First-principles data

Compound, Symmetry, Theory, Result
Mg2SnSiAs4, I-4, r2SCAN+rVV10, rms thermal displacement of Mg atoms parallel to c at 298 K 0.124 Å; root-mean-square displacement of magnesium perpendicular to the c axis at 298 K 0.115 Å; rms thermal displacement of Sn atoms parallel to c at 298 K 0.097 Å; root-mean-square displacement of tin perpendicular to the c axis at 298 K 0.101 Å; rms thermal displacement of Si atoms parallel to c at 298 K 0.092 Å; root-mean-square displacement of silicon perpendicular to the c axis at 298 K 0.095 Å
delafossite CuLaO2, R-3m, r2SCAN meta-GGA, La RMS displacement per axis at 0 K 0.036 Å; Cu RMS displacement per axis at 0 K 0.050 Å; O RMS displacement per axis at 0 K 0.059 Å